DFT results

[PBEsol] rhombohedral CdHg2Zn2Se5 in R3m: GH = 17.88 GPa, modulus of elasticity (Hill average) = 48.41 GPa, elastic constant C11 = 80.67 GPa, elastic constant C12 = 40.78 GPa, elastic constant C13 = 39.46 GPa, elastic constant C33 = 97.68 GPa
[PET-OMAD-S (machine-learned potential)] tetragonal BeCu2SiS4 in I-42m: GH = 44.25 GPa, modulus of elasticity (Hill average) = 114.6 GPa, elastic constant C11 = 127.6 GPa, elastic constant C12 = 71.73 GPa, elastic constant C13 = 75.75 GPa, elastic constant C33 = 138.2 GPa
[PET-OMat-S+D3(BJ) (machine-learned potential)] Co4SbAs3S4 in P1: GH = 99.09 GPa, modulus of elasticity (Hill average) = 241.3 GPa, highest Gamma-point phonon wavenumber of the calculated cell = 404.5 cm-1, mixing energy relative to CoAsS and CoSbS in the Pca21 structure = 18.64 meV per atom, Hill-averaged Poisson ratio = 0.218, speed of sound (longitudinal, polycrystalline) = 6.370 km/s
[PBEsol] tetragonal PdO in P42/mmc: GH = 35.88 GPa, modulus of elasticity (Hill average) = 101.0 GPa, elastic constant C11 = 239.0 GPa, elastic constant C12 = 109.7 GPa, elastic constant C13 = 172.2 GPa, elastic constant C33 = 347.7 GPa
[PET-OMat-S (machine-learned potential)] In3Ga4SbAs6 in Cm: GH = 29.41 GPa, modulus of elasticity (Hill average) = 73.88 GPa, Hill-averaged Poisson ratio = 0.256, empirically estimated Vickers hardness = 4.441 GPa, speed of sound (longitudinal, polycrystalline) = 4.138 km/s, polycrystalline transverse sound velocity = 2.370 km/s
[PBEsol] triclinic GaPOSe3 in P1: GH = 15.56 GPa, modulus of elasticity (Hill average) = 37.90 GPa, highest Gamma-point phonon wavenumber of the calculated cell = 929.5 cm-1, Hill-averaged Poisson ratio = 0.218, speed of sound (longitudinal, polycrystalline) = 3.213 km/s, polycrystalline transverse sound velocity = 1.929 km/s
[MACE-MPA-0 (machine-learned potential)] Ta5Cu in Cmmm: GH = 41.33 GPa, modulus of elasticity (Hill average) = 115.6 GPa, Hill-averaged Poisson ratio = 0.398, speed of sound (longitudinal, polycrystalline) = 3.965 km/s, polycrystalline transverse sound velocity = 1.630 km/s, Debye temperature from elastic wave velocities = 212.7 K
[PBEsol] orthorhombic Rb2AgBi in Cmcm: GH = 6.88 GPa, modulus of elasticity (Hill average) = 17.97 GPa, Hill-averaged Poisson ratio = 0.307, speed of sound (longitudinal, polycrystalline) = 2.158 km/s, polycrystalline transverse sound velocity = 1.140 km/s
[PET-MAD-S 1.6 (machine-learned potential)] trigonal Pb5SnTe6 in P-3m1: GH = 20.34 GPa, modulus of elasticity (Hill average) = 51.87 GPa, elastic constant C11 = 64.83 GPa, elastic constant C12 = 18.46 GPa, elastic constant C13 = 31.82 GPa, elastic constant C33 = 52.17 GPa
[PET-OMAD-S (machine-learned potential)] orthorhombic KGaH2 in Cmcm: GH = 12.11 GPa, modulus of elasticity (Hill average) = 29.99 GPa, Hill-averaged Poisson ratio = 0.238, speed of sound (longitudinal, polycrystalline) = 3.677 km/s, polycrystalline transverse sound velocity = 2.157 km/s, Debye temperature from elastic wave velocities = 273.3 K
[PET-OMAD-S (machine-learned potential)] monoclinic Ag2AlBTe2Se2 in C2: GH = 12.47 GPa, modulus of elasticity (Hill average) = 34.93 GPa, highest Gamma-point phonon wavenumber of the calculated cell = 520.1 cm-1, mixing energy relative to Ag2AlBSe4 and Ag2AlBTe4 in the I-4 structure = 12.90 meV per atom, Hill-averaged Poisson ratio = 0.401, speed of sound (longitudinal, polycrystalline) = 3.614 km/s
[SevenNet-0 (machine-learned potential)] cubic Ba2ZnGe in Fm-3m: GH = 7.90 GPa, modulus of elasticity (Hill average) = 20.99 GPa, elastic constant C11 = 27.23 GPa, elastic constant C12 = 17.02 GPa, elastic constant C44 = 10.58 GPa, Hill-averaged Poisson ratio = 0.329
[rVV10] monoclinic HfSnTe4 in C2/m: GH = 12.49 GPa, modulus of elasticity (Hill average) = 33.19 GPa, Hill-averaged Poisson ratio = 0.328
[PET-OMat-S+D3(BJ) (machine-learned potential)] orthorhombic Ca5Se4Te in Immm: GH = 32.67 GPa, modulus of elasticity (Hill average) = 80.27 GPa, Hill-averaged Poisson ratio = 0.228, speed of sound (longitudinal, polycrystalline) = 4.801 km/s, polycrystalline transverse sound velocity = 2.848 km/s, Debye temperature from elastic wave velocities = 314.8 K
[PET-OMat-S (machine-learned potential)] LiBaN in P42/mmc: GH = 18.84 GPa, modulus of elasticity (Hill average) = 49.38 GPa, elastic constant C11 = 82.92 GPa, elastic constant C12 = 11.91 GPa, elastic constant C13 = 26.98 GPa, elastic constant C33 = 98.93 GPa
[PET-OMat-S+D3(BJ) (machine-learned potential)] triclinic Mg2ZnCd3S2Se4 in P1: GH = 16.44 GPa, modulus of elasticity (Hill average) = 44.81 GPa, highest Gamma-point phonon wavenumber of the calculated cell = 357.8 cm-1, mixing energy relative to MgCd2SSe2 and MgZn2SSe2 in the Cmc21 structure = 3.032 meV per atom, Hill-averaged Poisson ratio = 0.363, speed of sound (longitudinal, polycrystalline) = 4.109 km/s
[PET-OMAD-S (machine-learned potential)] orthorhombic HgCd3Se2Te2 in Cmm2: GH = 13.12 GPa, modulus of elasticity (Hill average) = 35.85 GPa, Hill-averaged Poisson ratio = 0.366, speed of sound (longitudinal, polycrystalline) = 3.138 km/s, polycrystalline transverse sound velocity = 1.441 km/s, Debye temperature from elastic wave velocities = 153.5 K
[SevenNet-l3i5 (machine-learned potential)] rhombohedral CsK2Al3Bi3H3 in R3: GH = 7.31 GPa, modulus of elasticity (Hill average) = 19.43 GPa, highest Gamma-point phonon wavenumber of the calculated cell = 1262 cm-1, mixing energy relative to CsAlBiH and KAlBiH in the P3m1 structure = 2.212 meV per atom, Hill-averaged Poisson ratio = 0.329, speed of sound (longitudinal, polycrystalline) = 2.543 km/s
[PBEsol] rhombohedral CaSb2ZrO6 in R3: GH = 22.97 GPa, modulus of elasticity (Hill average) = 55.86 GPa, elastic constant C11 = 99.73 GPa, elastic constant C12 = 49.04 GPa, elastic constant C13 = 3.04 GPa
[PET-OMat-S (machine-learned potential)] trigonal BaLaCu2Ge2 in P-3m1: GH = 19.52 GPa, modulus of elasticity (Hill average) = 52.55 GPa, elastic constant C11 = 90.59 GPa, elastic constant C12 = 52.85 GPa, elastic constant C13 = 43.69 GPa, elastic constant C33 = 63.86 GPa
[MACE-MPA-0 (machine-learned potential)] cubic NaYRuH6 in F-43m: GH = 51.19 GPa, modulus of elasticity (Hill average) = 126.9 GPa, elastic constant C11 = 145.8 GPa, elastic constant C12 = 49.09 GPa, elastic constant C44 = 53.15 GPa, Hill-averaged Poisson ratio = 0.240
[PBEsol] monoclinic ZnCd3S2Te2 in Cm: GH = 17.51 GPa, modulus of elasticity (Hill average) = 47.21 GPa, Hill-averaged Poisson ratio = 0.348, speed of sound (longitudinal, polycrystalline) = 3.707 km/s, polycrystalline transverse sound velocity = 1.790 km/s
[r2SCAN] tetragonal Sc3MnIn2 in P4/mmm (remark: doubtful): GH = 24.10 GPa, modulus of elasticity (Hill average) = 64.81 GPa, elastic constant C11 = 92.46 GPa, elastic constant C12 = 47.64 GPa, elastic constant C13 = 68.32 GPa, elastic constant C33 = 72.18 GPa
[MACE-MPA-0 (machine-learned potential)] orthorhombic MgRhZn in Imma: GH = 42.71 GPa, modulus of elasticity (Hill average) = 111.6 GPa, Hill-averaged Poisson ratio = 0.307, speed of sound (longitudinal, polycrystalline) = 4.827 km/s, polycrystalline transverse sound velocity = 2.547 km/s, Debye temperature from elastic wave velocities = 335.1 K